First-principles data

* a-Ga-Zn-O (cation ratio Ga:Zn = 1:2), Zn atom (bonded to 4 O; 3.72 Å from the defect) at an O vacancy with one H 2.8 Å away (charge -1; as H on metal; the missing O was bonded to 3 Ga; the metals nearest to the vacant site are Ga at 1.5 Å, Ga at 1.6 Å, Ga at 2.5 Å, Zn at 3.3 Å and Zn at 3.7 Å): HSE06 on r²SCAN geometries (remark: such values missed their lab check; a learned potential made the glass; metals trap two of the electrons, and in HSE06 such forms are almost never as stable as charge +1) C_Q (e²qQ/h) of ⁶⁷Zn 21.4 MHz
* a shorted capacitor of polar (Pca21) HfO2 (001) between CoAl(110) electrodes, 8 cation planes thick, CsCl-type CoAl strained to fit the film, abrupt single-domain model, polarization counted from cubic fluorite: PBEsol with a finer k-mesh on r²SCAN+rVV10 geometries (remark: the same calculation in r2SCAN+rVV10 missed its lab check; the electrode is strained by up to 7.3%; includes any change in the interface's bonding) ΔφBn on switching P from pointing toward the electrode to pointing away from it -1.17 eV
* elementary step CH2CN* → CH2* + CN* on HfN(100) with mixed Hf/N termination: rev-vdW-DF2 (remark: this method missed its lab check) energy barrier for the surface reaction from the adsorbed initial state 1.57 eV
* a-InGaZnO4 (low density, 5.53 g/cc), O atom (of a hydroxyl; neighbours Ga at 1.95 Å (which has 4 O), Zn at 1.98 Å (4 O); H at 1.002 Å; 1.0 Å from the defect) at interstitial H (charge +1; as a hydroxyl; nearest metals Ga at 2.3 Å, Zn at 2.3 Å, Zn at 2.7 Å, Ga at 2.8 Å and In at 3.0 Å): LAK ΔSCF on r²SCAN geometries (remark: a learned potential made the glass; without the cell's charged background, about 0.2 eV higher per unit of positive charge) O 1s XPS binding energy shift vs. the mean over O atoms in the defect-free film 1.40 eV
* surface reaction SiH2I2(ads) → SiHI2(ads) + H(ads) on Ni/Si-terminated NiSi(111) initially covered with 6.9 Cl adatoms per nm², supercell area of 1.16 nm²: optB88-vdW//rev-vdW-DF2 (remark: the same calculation in rev-vdW-DF2 missed its lab check on clean surfaces' barriers) energy of the activated complex relative to the reactant in the gas phase 0.36 eV
* (101) surface of α-cristobalite SiO2 with 4.9 Q³ silanols per nm², reaction O-Zr(NEtMe)3* + H2 → O-ZrH(NEtMe)2* + HNEtMe (co-reactant's ligand exchange; following O-H* + Zr(NEtMe)4 → O-Zr(NEtMe)3* + HNEtMe; the grafted Zr is bonded to one O and one OH of the surface), cell area 1.63 nm²: r²SCAN+rVV10 highest occupied level of the slab relative to the vacuum level after the reaction and removal of any gaseous product -5.19 eV, lowest unoccupied orbital energy of the slab on the vacuum scale after the step, once any gaseous product has left -1.18 eV, shift in the cell's dipole toward the vacuum after the step and purge of any gaseous product, referenced to the pre-step surface -0.02 e Å
* rock salt ZnO with Li on 25% of the cation sites and In on 25% of the cation sites, stress-free, one quasi-random Zn24Li12In12O48 cell: r²SCAN+rVV10 (remark: the same calculation in HSE06 missed its lab check) theoretical electronic band gap (counting any defect levels) 1.85 eV
* the reactant complex of the gas-phase abstraction Cu(P(CH3)3)(acac) + NH2 → Cu(P(CH2)(CH3)2)(acac) + NH3, doublet; acac: acetylacetonate: ωB97M-V//ωB97X-D3(BJ) (remark: not checked against measurements) ΔH(298 K) relative to separated reactants -105.9 kJ mol⁻¹
* free-standing rutile (P42/mnm) GeO2(110) slab with 6 cation layers, (2×1) slab cell, clean, 2 Sc-for-Ge substitution and 1 V_O per 36 Å² surface unit cell, dopants in the surface cation plane: LDA on r²SCAN+rVV10 geometries (remark: the same calculation in r2SCAN+rVV10 missed its lab check) ΔE_seg from the slab center, negative if favorable -1.285 eV per Sc
* AlN, O-Ti pair (O_N–Ti_Al), charge 0, spin 1, about Cs symmetry, nucleus: Al with 4 N at 1.84 to 1.91 Å, 3.15 Å from the atom with the most spin, mean of 2 alike: HSE06 (remark: the isotropic part lacks core polarization) a_iso(²⁷Al) 6.66 MHz, ²⁷Al anisotropic hyperfine constant b (A∥ = a + 2b) 0.67 MHz
* HfZrO4 (space group P2_1), Zr-site Ag (Ag_Zr), ordered phase of the alloy: HSE06 (remark: less sure for a partly filled d or f shell; the host's gap may be too narrow) (-/+) level relative to the valence band maximum 1.28 eV, (-/+) level's depth below the conduction band minimum 4.45 eV, (2-/-) level relative to the valence band maximum 1.76 eV, (2-/-) level's depth below the conduction band minimum 3.97 eV, (3-/2-) level relative to the valence band maximum 2.81 eV, (3-/2-) level's depth below the conduction band minimum 2.93 eV
* monolayer PtSSe on monolayer PtSe2, S-Pt-Se from the bottom, in AbC CbA stacking, stacking listed bottom to top, anions in uppercase, layers strained to a common in-plane lattice constant: rev-vdW-DF2 (remark: not checked against measurements; sensitive to the choice of valence shells) relative stacking energy (AbC AcB set to zero) 122.91 meV per unit cell, interlayer spacing d (between the facing atomic planes) 3.666 Å
* rhombohedral BaTiO3, interstitial Si (Si_i): HSE06 (remark: a lower state may be missing; the host's gap is unsure; this method missed its lab check) (2+/4+) level relative to the valence band maximum 3.01 eV, (2+/4+) level's depth below the conduction band minimum 1.15 eV
* zinc blende SiGe, interstitial Cu (Cu_i), atomically ordered alloy, net magnetization 0 μB/cell (q = +1), 1 μB/cell (q = 0): DD-r²SCAN (remark: such values missed their lab check) emission bandwidth at 0 K for electron capture by a center of charge +1 0.05 eV, photoluminescence linewidth at 0 K for recombination of a valence-band hole with the defect in charge state 0 0.06 eV
* grain boundary diffusion of Ar along the Σ5 (310)[001] symmetric tilt grain boundary in fcc Rh: r2SCAN (remark: this method missed its lab check) ΔE_sub of Ar relative to the most stable Ar state there 0.00 eV, ΔE(Ar_Rh–V_Rh) vs. the lowest-energy Ar configuration there 0.03 eV, relative energy of the Ar interstitial or interstitialcy, referenced to the most stable Ar state there 0.91 eV
* a regular Si-O bond near the interface of Si4O5N2 on Si(001), 1.4 Å into the amorphous Si4O5N2 from interface 1, total charge 0, reaction: among the atoms of Si-O + H2O, a step that breaks O-H and forms Si-O and O-H: HISS (remark: one path at one site in one model; a more direct path may be much lower; an end point may not be fully relaxed; not checked against measurements) energy barrier from the initial state to the transition state 2.02 eV, reverse barrier 1.19 eV
* amorphous As2Se3, one triplet O2 molecule, at one cell's lowest site, centred 2.8 Å from the nearest atom of the undisturbed glass, closest contact O to As 3.00 Å, at rest: r²SCAN+rVV10 (remark: a learned potential made the glass; the search can miss sites where the gas takes an electron or reacts) net Bader charge on the molecule -0.11 e, proportion of the isolated molecule's spin that remains localised on it 0.95, separation of the bonded atoms in the molecule 1.230 Å, maximum displacement d_max of any glass atom 0.65 Å, glass strain energy 0.06 eV
* Si(001) with an overlayer of SiO2, C on Si's site with added H (charge 0; spin moment 1 μB; 3.7 Å into the Si from the interface; nearest its centre are C at 0.6 Å, H at 0.6 Å and Si at 2.1 Å) in a stack: PBEsol on HSE06 geometries (remark: atoms' shifts narrowly missed their lab check; one small model of the interface) defect-induced initial-state Si 2p binding-energy shift averaged over 2 atoms 3.7 Å from the defect center (higher-valued of 2 site types at that distance) 0.09 eV, defect-induced initial-state O 1s core-level shift for one atom 3.8 Å from the defect center -0.06 eV, defect-induced initial-state Si 2p core-level shift for one atom 3.8 Å from the defect center -0.03 eV, mean initial-state Si 2p core-level shift (CLS) in binding energy due to the defect for 2 atoms at 3.9 Å from its centre -0.03 eV, mean initial-state Si 2p core-level shift (CLS) in binding energy due to the defect for 3 atoms at 4.0 Å from its centre -0.06 eV, defect-induced initial-state Si 2p core-level shift for one atom 4.2 Å from the defect center 0.00 eV
* initially bare Ge(100), with buckled dimers (p(2×2)), then modified (added Cl: 1.6 per nm²), recoil ejection of Cl from the surface, kick along the outward normal to the Cl atom, which has 1 Cl-Ge bond to the surface and is outermost, 1.28 nm² cell at 0 K, one trajectory after a recoil of 4.011 eV: r²SCAN molecular dynamics peak restoring force on Cl 2.19 eV/Å, height gained by the chlorine atom at the force maximum 0.58 Å, outgoing angle θ_out measured from the normal as the Cl gets clear of the surface 15 deg, E_kin,∥(Cl) on clearing the surface 0.04 eV, slab kinetic energy as the Cl atom clears the surface 0.14 eV, maximum slab-atom displacement d_max as the Cl clears the surface 0.39 Å
* InN:Si (P6_3mc, N_Si = 8.9×10²⁰ cm⁻³, substitutional on 2.78% of the In sublattice), periodic dopants in the neutral charge state, lattice vectors of the r2SCAN-relaxed undoped host, spin-orbit effects omitted: TASK on r²SCAN geometries (remark: not checked against measurements) EF − EC (rigid-band approximation, undoped host at the same electron concentration) 1.530 eV, N(EF) of the undoped host with rigid bands filled to the same electron concentration 1.5e+21 per eV per cm³
* a free-standing (100) film of 6 cation layers cut from β (C2/m) Ga2O3, indexed on a 12.2 × 3.0 × 5.8 Å cell, 2×1 cell, bare, doped with 2 Mg for Ga and 1 O vacancy per 35 Å² cell, dopants in the second cation layer: one-shot HSE06 on r²SCAN+rVV10 orbitals and geometries (remark: the same calculation in r2SCAN+rVV10 missed its lab check) dopant segregation energy referenced to the mid-film site, negative when segregation is favored -0.116 eV per Mg
* clean monoclinic HfO2(-111) slab, F atom (in F4Ta; bonded to Ta; one of 2 alike) of reacted TaF5 (split into F4Ta (on Hf and O) and F (on Hf)), at a coverage of 0.76/nm²: PBEsol ΔSCF on r²SCAN+rVV10 geometries (remark: its lab check passed, but had no case like this; other products may be lower) F 1s binding energy (referenced to the vacuum level of the adsorbate-free surface, calibrated to one measured line) 690.00 eV
* β-Si3N4(0001) with 6.0 OH/nm² and 6.0 NH/nm², band of the antisymmetric Hf-N stretch of N bonded to two C and Hf (mixed with the rock of CH3 bonded to N; symmetric N-C stretch of CH3 bonded to N; 2 modes per cell) at the reacting site after the step O-H* + Hf(NMe2)4 → O-Hf(NMe2)3* + HNMe2, 1.5 nm² surface cell: r²SCAN+rVV10 (remark: the product may have lower forms) average length of the stretching bonds 2.012 Å, longitudinal Cartesian force constant between the bonded atoms 20.0 eV/Å², assigned motion's contribution to the vibrational band 48 %
* rearranged form of hydroxylated tetragonal SrTiO3(001), SrO-ended, with OH that bridge two Sr and lattice OH, after replacing 3.3 OH per nm² by Br, reaction OH(surface) + HBr(g) → Br(surface) + H2O(g), 1.21 nm² cell: RPBE//r²SCAN+rVV10 (remark: not checked against measurements) ΔEr averaged over coverage from 0 to this value -0.97 eV, mean differential reaction energy over the coverage step from 1.7 per nm² to this coverage -0.83 eV
* SiH2Cl2 adsorbed on Si-terminated MnP-type RhSi(011) (axes b < a < c) precovered with 8.8 Cl per nm², 1.58 nm² cell: rev-vdW-DF2 (remark: this method missed its lab check on clean surfaces) energy of adsorption (negative = exothermic) -0.32 eV
* the reaction Ni(CH2CHCH2)Cp(g) + 3/2 CH3OH(g) → Ni(s) + 8/3 CH3CHCH2(g) + 3/2 CO(g): ωB97M(2) with measured sublimation enthalpies (remark: the same calculation in ωB97M-V missed its lab check) ΔH(298 K) of reaction 0.80 eV
* K-doped m-Hf0.5Zr0.5O2 (P21/c), 6.25 cat% K, with 4.69% compensating O vacancies, fully relaxed, single Hf15Zr15K2O61 SQS: r²SCAN+rVV10 mean strain-clamped static permittivity, electronic plus ionic 17.9, smallest principal static relative permittivity, strain-clamped 15.2, intermediate principal value of the clamped static dielectric tensor 19.1, largest principal static relative permittivity ε^S 19.3
* N-vacancy–2H complex near the interface of an Al2O3 overlayer on GaN(0001), Ga-face GaN(0001)/Al2O3, interface no. 1, 4.1 Å on the GaN side: HSE06 (remark: one site in one model) integrated spin density in charge state -1 0.00 Bohr magnetons
* gallium-doped ZrO2, antipolar orthorhombic phase (Pbca), 6.25% of cation sites doped, 1.56% of oxygen sites vacant as compensation, εxx = εyy = -1% referred to the polar phase's (111) plane, this phase's own lowest-energy orientation, one SQS realization, Zr30Ga2O63: r2SCAN (remark: not checked against measurements; the polar phase is strongly distorted) ΔE vs. polar Pca21 film 7.7 meV per formula unit
* hexagonal BN, Be-vacancy pair (Be_B–v_N), at the measured lattice, charge +1, spin 1/2, about Cs symmetry, nucleus: B with 3 N at 1.42 to 1.45 Å, 2.53 Å from the atom with the most spin: HSE06 (remark: this charge is never the stable one; in a test radical the isotropic part was over 25% off the all-electron value) principal ¹¹B hyperfine coupling constant of smallest magnitude 23.4 MHz, intermediate-magnitude principal value of A(¹¹B) 23.9 MHz, boron-11 HFC principal value (largest in magnitude) 28.4 MHz, core-polarization contribution to the ¹¹B isotropic hyperfine coupling constant 0.48 MHz
* amorphous-phase CaMgSi2O6, reaction Si-O + HF → Si-F + H-O of one molecule with one Si-O bond, at one 1.6 Å bond picked as typical, with the attacked Si bonded to 4 O, and the leaving O to 1 Si, 1 Mg and 1 Ca at angles of 118° and 144° to the bond, in the product: r²SCAN+rVV10 (remark: a learned potential made the glass; other bonds change too; the molecule splits at another bond first) Si(attacked)–O(leaving) distance 3.18 Å, r(Si_attacked–F_molecule) 1.64 Å, F–H distance (F from the molecule, H the transferred atom) 1.64 Å, r(leaving O···transferred H) 0.96 Å
* C (space group Fd-3m), Be on C's site next to O on C's site, net spin 1 μB at charge -1 and 0 μB at charge -2: DD-r²SCAN (2-/-) level relative to the valence band maximum 4.78 eV, (2-/-) level's depth below the conduction band minimum 0.81 eV